First-principles data

An In atom (bonded to 5 O; 3.03 Å from the defect) at an O vacancy (charge 0; the missing O was bonded to 1 In and 2 Zn; nearest metals Zn at 1.6 Å, Zn at 1.6 Å, In at 2.1 Å, Zn at 2.8 Å and In at 3.0 Å) in a-In–Ga–Zn–O with cation ratio In:Ga:Zn = 1:1:2 was studied in LAK on r2SCAN geometries (remark: such values missed their lab check, which had only other elements; a learned potential made the glass), where its quadrupole coupling C_Q of ¹¹⁵In equals 190 MHz.

An In atom (bonded to 6 O at 2.03 to 2.26 Å) in a-In–Ga–Zn–O with cation ratio In:Ga:Zn = 2:3:1 (defect-free quenched configuration #5) was studied in DFT (r2SCAN) (remark: such values missed their lab check, which had only other elements; a learned potential made the glass), where its quadrupole coupling C_Q of ¹¹⁵In equals -220 MHz and its field-gradient asymmetry η equals 0.81.

Within HSE06 on r2SCAN geometries, an In atom (bonded to 5 O at 2.05 to 2.34 Å) in amorphous In-Ga oxide (In:Ga = 2:1) (defect-free, quenched sample 3) (remark: such values missed their lab check, which had only other elements; a learned potential made the glass) is found to have a quadrupole coupling C_Q of ¹¹⁵In of -275 MHz.

An In atom (neighbours O at 2.10, 2.10, 2.15, 2.27, 2.34 and 2.34 Å; nearest metal Zn at 2.89 Å; 3.76 Å from the defect) at interstitial H (charge +1; as a hydroxyl; nearest metals Zn at 2.5 Å, Ga at 2.5 Å, Zn at 2.5 Å, In at 2.7 Å and In at 2.7 Å) in a-In–Ga–Zn–O with cation ratio In:Ga:Zn = 2:1:2 was studied in LAK on r2SCAN geometries (remark: such values missed their lab check, which had only other elements; a learned potential made the glass; includes a lasting rearrangement of the glass), where its quadrupole coupling C_Q of ¹¹⁵In equals -273 MHz and its field-gradient asymmetry η equals 0.60.